Calculated properties

[PBE+D3(BJ)] VWSSe3 (P3m1), +3% biaxial strain in the (0001) plane, other dimensions held: mean nearest-neighbor separation = 2.489 Å, shortest center-to-vertex distance in the S coordination polyhedron = 2.440 Å, maximum distance from S to its first-shell neighbors = 2.440 Å
[DFT (LDA)] pyrite-type CdS2: calculated band gap = 1.00 eV
[DFT (r2SCAN)] ZrSSe, 2D sheet, +1.5% biaxial strain in its plane: m_h* (harmonic average over directions) = 0.244 mₑ, E(ε) − E(0) = 4.909 meV/atom, avg. in-plane σ_2D (tension > 0) = 1.296 N/m
[DFT (PBEsol)] Co2GeSi (P21), +1.5% shear strain between [010] and [001]: mean nearest-neighbor separation = 2.319 Å, shortest center-to-vertex distance in the Ge coordination polyhedron = 2.340 Å, maximum distance from Ge to its first-shell neighbors = 2.822 Å